Calculated properties

With r²SCAN+rVV10, we obtain for SiMe3(NEt2) adsorbed on bare β-Mo2N(001) (adsorbed without dissociation, 0.69/nm²) (remark: the surface is metastable, as it has a lower form) an adsorption-induced deformation energy of the surface of 0.16 eV, an E_def(adsorbate) of 0.69 eV, an interaction term of the adsorption energy, with adsorbate and surface in their deformed geometries of -2.24 eV and a ΔE_c,nl on adsorption (nonlocal dispersion term) of -0.91 eV.
Calculations on hydroxylated monoclinic HfO2(-111) with 2.3 terminal OH, 2.3 bridging OH and 2.3 H2O per nm², with WF6 adsorbed (adsorbed without dissociation, 0.76/nm²) with r²SCAN+rVV10 (remark: a bond of the surface opens) yield an adsorption-induced deformation energy of the surface of 2.13 eV, an E_def(adsorbate) of 4.52 eV, an interaction term of the adsorption energy, with adsorbate and surface in their deformed geometries of -9.42 eV and a ΔE_c,nl on adsorption (nonlocal dispersion term) of -0.60 eV.